Simulation summary

When NaB2F7 in C2 is calculated with r²SCAN, the cell volume per atom is 14.2 Å^3/atom. We ran r²SCAN+U+rVV10 on TlFeCl3F in Amm2 and found that its cell volume per atom is 24.3 Å^3/atom.